DFT results

With MACE-MPA-0 (machine-learned potential), we obtain for Al₂GaScO₆ (Pm) a mean atomic volume of 10.8 Å^3/atom.
Calculations on BPS₃O (P1) with PBEsol yield a mean atomic volume of 16.8 Å^3/atom.
With PET-OMat-S (machine-learned potential), we obtain for Al₄Ni₃Co (Im3̄m) a mean atomic volume of 11.9 Å^3/atom.
With PBEsol, we obtain for AlSc₂N₃ (I4/mmm) a mean atomic volume of 10.4 Å^3/atom.